polar orthorhombic (Pca21) HfO2 with Y on 3.12% of the cation sites and V on 3.12% of the cation sites, stress-free, one quasi-random Hf30YVO64 cell; GGA-PBEsol (remark: not checked against measurements); unit-cell edge length a: 5.247 Å; unit-cell edge b: 5.019 Å; c lattice parameter: 5.048 Å
B1 MgO, Al–Ti defect pair (AlMg–TiMg), charge 0, spin 3/2, about C2v symmetry, nucleus: O with 6 Mg at 2.09 to 2.11 Å, 3.63 Å from the atom with the most spin, mean of 4 alike; HSE06 hybrid DFT; oxygen-17 hyperfine interaction tensor eigenvalue closest to zero: -3.58 MHz; ¹⁷O principal hyperfine coupling constant (middle by magnitude): -3.61 MHz; largest-magnitude principal value of the ¹⁷O hyperfine tensor: -4.53 MHz; core spin-polarisation contribution to A_iso(¹⁷O): 0.01 MHz
gaseous ZnMe(CH2tBu), name: methyl(neopentyl)zinc; G0W0@ωB97X-D3(BJ)//ωB97X-D3(BJ) (remark: not checked against measurements); EB of occupied level 14 (numbered from the HOMO, degenerate levels grouped): 16.5 eV; EB of occupied level 15 (numbered from the HOMO, degenerate levels grouped): 17.7 eV; EB of occupied level 16 (numbered from the HOMO, degenerate levels grouped): 21.3 eV; EB of occupied level 17 (numbered from the HOMO, degenerate levels grouped): 21.6 eV; EB of occupied level 18 (numbered from the HOMO, degenerate levels grouped): 22.2 eV; EB of occupied level 19 (numbered from the HOMO, degenerate levels grouped): 25.6 eV
amorphous InGaZnO_x (In/Ga/Zn molar ratio 2/1/1), O atom (of a hydroxyl; neighbours In at 2.18 Å (which has 5 O), In at 2.30 Å (6 O), In at 2.31 Å (5 O); H at 0.973 Å; 0.97 Å from the defect) at an O vacancy holding two H (charge +2; as one H on metal and a hydroxyl; the missing O was bonded to 1 In, 2 Ga and 1 Zn; nearest metals Ga at 1.7 Å, Zn at 2.0 Å, In at 2.2 Å, Ga at 2.9 Å and In at 3.8 Å); r2SCAN ΔSCF (remark: a learned potential made the glass; without the cell's charged background, about 0.2 eV higher per unit of positive charge); O 1s core-level shift (CLS) from the mean O binding energy in the pristine film: 1.59 eV
hydroxylated m-HfO2(001) at a bridging OH coverage of 7.6 nm⁻², surface Hf atom (bonded to 6 O, and to F of the adsorbate; 1.2 Å below the adsorbate-free surface's top heavy atom) beside intact adsorbed BF3, surface concentration Γ = 0.95 nm⁻²; r2SCAN on r2SCAN+rVV10 geometries; ground-state partial charge on Hf from Bader analysis: 2.67 e; Bader charge of Hf with the core hole (hole charge included): 2.82 e
α-Al2O3 (space group R-3c), Sc dopant on an Al site (ScAl), most favourable atomic arrangement for each defect charge; DD-r2SCAN (remark: not checked against measurements); P_min (q = 0), lowest principal value of the elastic dipole tensor Pij (P > 0 for expansion): 11.4 eV; middle principal value of the elastic dipole tensor Pij at q = 0 (positive = expands the crystal): 14.7 eV; largest eigenvalue of the defect force-dipole tensor at charge 0 (positive when the defect expands the lattice): 14.7 eV
the gas-phase oxidative addition Rh(C2H4)2(acac) + SiH2Cl2 → RhH(SiHCl2)(C2H4)2(acac), acac: acetylacetonate; transition-state theory with Eckart tunneling on ωB97M-V//ωB97X-D3(BJ) (remark: this method missed its lab check on rates; may be far slower at low pressure); log10 of the fraction of collisions leading to reaction at 100 °C (high-pressure limit): -7.5; log10 of the fraction of collisions leading to reaction at 200 °C (high-pressure limit): -7.2; log10 of the fraction of collisions leading to reaction at 300 °C (high-pressure limit): -7.0; log10 of the fraction of collisions leading to reaction at 400 °C (high-pressure limit): -6.9
(101) surface of α-cristobalite SiO2 with 4.9 Q³ silanols/nm², band of the Hf-O stretch of OH bonded to Hf (mixed with the bend of OH bonded to Hf; one mode per cell) at the reacting site before the step O-HfCl(OH)2* + H2O → O-Hf(OH)3* + HCl (earlier: HfCl4 binds at O-H and loses Cl as HCl, then H2O replaces the grafted group's Cl with OH, releasing HCl (twice)), 1.6 nm² surface cell; r2SCAN+rVV10 (remark: not checked against measurements); surface-normal component of the infrared intensity per cell: 3.7 km/mol
wurtzite GaN (space group P63mc), Mg on Ga's site next to Mn on Ga's site, charge +1, spin 1, about Cs symmetry, nucleus: Mn with 4 N at 1.76 to 1.82 Å, part of the defect and with the most spin; HSE06 hybrid DFT (remark: not checked against measurements); manganese-55 quadrupolar coupling constant: 8.72 MHz; EFG asymmetry parameter η: 0.47
Al3Y (space group P63/mmc), antisite disorder, long-range order parameter 0.00, where 1 is ordered and 0 random, atoms at rest, averaged over directions; LDA + Kubo-Greenwood on PBEsol geometries (remark: not checked against measurements; the lattice partly rebuilt itself on relaxing; a cell changed shape, which a film might not allow); residual (zero-temperature) resistivity: 123 uOhm cm
the aqueous cleavage of the Si-O bond of Si-OH at a bridgehead of the cage Si(OSiH2O)3SiH (a cluster model of SiO2) by H3PO4, 3 further explicit waters, etchant at 1 mol/L, associative path; ωB97M-V/C-PCM//B3LYP-D4 (remark: this method missed its lab check; the change with temperature is unreliable); log10 of the Eyring rate constant per bond (s⁻¹) at 80 °C and 1 M etchant: 1.5; log10 of the Eyring rate constant per bond (s⁻¹) at 160 °C and 1 M etchant: 1.5
the gas-phase dissociative ionization e⁻ + BMe2(acac) → BMe2 + acac⁺ (rearranged) + 2 e⁻, acac: acetylacetonato; r2SCAN-D4//ωB97X-D3(BJ) (remark: not checked against measurements); 0 K thermochemical threshold energy: 13.80 eV